{"formula": "BiAgRbCs", "sg": "Ama2, No. 40", "xc": "MS0", "remark": "doubtful", "hole mass (harmonic mean over directions) [m_e]": 1.942}
{"formula": "InK4BrCl4", "sg": "Cm, No. 8", "case": "+2.4% biaxial strain in the (001) plane, other dimensions held", "xc": "DFT (r2SCAN)", "hole mass (harmonic mean over directions) [m_e]": 1.083, "energy relative to the unstrained cell [meV/atom]": 4.247, "mean in-plane stress, positive in tension [GPa]": 0.957}